First-principles data

When MgSSeTe2Tl2 (P1) is calculated with r²SCAN (remark: doubtful), the average electronic part of the relative permittivity is 9.642 and the n_avg (long-wavelength limit, mean over directions) is 3.105.